ωB97M-V//ωB97X-D3(BJ) predicts that the gas-phase dissociation CF3CF=CHF⁻ → CF3CCHF⁻ + F (parent molecule: (Z)-1,2,3,3,3-pentafluoropropene) (remark: not checked against measurements; the ion is twisted about the double bond; the ion is at best metastable) has a D(0 K) of 2.50 eV.